Calculated properties

crystal  space group  system  functional  remark  result
LiP(010) surface  P21/c  thickness t = 9.8 Å  HSE  doubtful: it includes the strain energy of another functional's geometry  surface energy 0.84 J/m²
TaMnFeSn  F-43m  (110) surface, 12.9 Å film  DFT-LDA  -  magnetic moment 0.33 μB per atom
BaSn2Ge2  I4/mmm  (100) surface, 4.9 Å film  r²SCAN  -  work function 3.54 eV
Ta2Rh2In  I4/mmm  -  r2SCAN+SOC  doubtful: it includes the strain energy of another functional's geometry  formation energy -0.48 eV per atom
La2Pt4Ga3Si  P-4m2  neutral antisite Pt on the Ga sublattice (5-fold site), 30-atom simulation cell  HISS  -  density of states within about 0.4 eV of the Fermi level 0.424 states/eV per atom
CaLaAuGe  F-43m  neutral native Ge interstitial, 32-atom supercell, referenced to the pure elements  HSE  doubtful: it includes the strain energy of another functional's geometry  formation energy 1.77 eV
YGeS(101) surface  P4/nmm  thickness t = 10.3 Å  DFT-LDA  doubtful: it includes the strain energy of another functional's geometry  surface energy 1.06 J/m²
Ti3Ta2Al2C3  R3m  Sn atom occupying an Al lattice site (next to 6 Al, 3 Ta and 3 Ti), 1 out of 8  r2SCAN+SOC  doubtful: it includes the strain energy of another functional's geometry  substitution energy 0.24 eV
W2MoCrN4(11-20) surface  P-6m2  thickness t = 5.6 Å  r²SCAN  -  density of states within about 0.2 eV of the Fermi level 0.468 states/eV per atom
PbRu2O6  P-31m  neutral antisite Pb on the Ru sublattice, 27-atom supercell, referenced to the pure elements  OFR2  doubtful: it includes the strain energy of another functional's geometry  formation energy 1.42 eV
Mg4Sc5Au  P4/mmm  neutral Sc vacancy (site 1 of 3), 40-atom simulation cell  r2SCAN+SOC  -  density of states within about 0.4 eV of the Fermi level 0.936 states/eV per atom
CaAgAl6  P4/mmm  neutral antisite Ag on the Ca sublattice, 32-atom supercell, referenced to the pure elements  SevenNet-l3i5 (machine-learned potential)  -  formation energy 2.04 eV
BaLaCuO4  I4mm  Zn atom occupying a Cu lattice site, 1 out of 5  GGA-PBEsol  doubtful: the average over energy may be far from the value at the Fermi level itself, and can even change the other way  density of states within about 0.4 eV of the Fermi level 0.266 states/eV per atom
hexagonal YGaO3  P63cm  Hf substituting for Y (site 1 of 2), 1 in 6  r²SCAN  -  calculated widest gap near the Fermi level 3.533 eV; calculated gap between filled and empty levels 0.000 eV
Si7Ge2Sn5  Cm  neutral Si vacancy (site 1 of 7), 42-atom supercell, referenced to the pure elements  PET-OMat-S (machine-learned potential)  -  formation energy 1.30 eV
Pt6Ni2Al  -  (001) film, about 8 Å thick (on the ordered crystal's own axes)  rMS-RPBEl  -  magnetic moment 0.25 μB per atom